crystal, symmetry, case, method, computed band-gap energy [eV], experimental value
Ta3Sn, "Pm-3m, #221", -, DFT (PBEsol), 0.00, "Ta3Sn (A15, Pm-3n): band gap 0 eV (a metal, no gap)"
Mo2CoNiSi2, "R-3m, #166", "(0001) biaxial strain, ε = +2%", optB88-vdW, 0.00, -